Computed values

bare Si(111), with adatoms and rest atoms (2×2), surface Si atom (bonded to 3 Si, and to Si of the adsorbate; 1.0 Å below the adsorbate-free surface's top heavy atom) beside reacted SiMe3Cl (split into C3H9Si (on Si) and Cl (on Si)), coverage 0.65 per nm² by r²SCAN+rVV10 (remark: the real surface's full reconstruction is left out; other products may be lower) → bonded Si–Si distance 2.34 Å, d(Si–Si) to the adsorbate 2.39 Å